NaIn₃S₅ (space group Pbam), (010) facet
functional: r2SCAN meta-GGA
ionization potential (IP): 5.99 eV

Bi₂O₃ (space group C2/c), (001) facet
functional: r2SCAN+rVV10
ionization potential (IP): 5.24 eV

CaPb₄Te₅ (space group I4/m), (001) facet
functional: r2SCAN+rVV10
ionization potential (IP): 4.87 eV

MgNb₂O₄ (space group Pnnm), (100) facet
functional: r2SCAN+rVV10
ionization potential (IP): 2.72 eV

LiGaSn2N4 (space group I-42m), (102) surface
functional: r2SCAN meta-GGA
ionization potential (IP): 5.58 eV

Cs₂VSe₃ (space group C2/m), (11-1) facet
functional: r2SCAN meta-GGA
ionization potential (IP): 3.47 eV

Ga₂SbAs (space group Pmn2₁), (010) facet
functional: r2SCAN+rVV10
ionization potential (IP): 4.71 eV

TiSn₅O₁₂ (space group Pc), (010) facet
functional: r2SCAN meta-GGA
ionization potential (IP): 7.84 eV

MgZn₄S₅ (space group I-4), (120) facet
functional: r2SCAN+rVV10
ionization potential (IP): 6.39 eV

Ca₃Cu₂Zn₂Sb₄ (space group P-3m1), (0001) facet
functional: r2SCAN meta-GGA
ionization potential (IP): 4.06 eV

Sr₆Sn₂NF (space group Fm-3m), (111) facet
functional: r2SCAN meta-GGA
ionization potential (IP): 2.96 eV

BeGeN₂ (space group Pmc2₁), (010) facet
functional: r2SCAN+rVV10
ionization potential (IP): 6.47 eV